First-principles data

| Formula | Functional | Remark | Density of the insulating layer [g/cm^3] | Optical dielectric constant of the insulator |
|---|---|---|---|---|
| gallium nitride channel with an amorphous Si0.6Zn0.4O1.6 dielectric | DFT (r2SCAN) | a learned potential made the glass | 3.03 | 2.44 |
| 4H-SiC channel with an amorphous Zr0.8Al0.2O1.9 dielectric | DFT (r2SCAN) | a learned potential made the glass | 4.82 | 4.13 |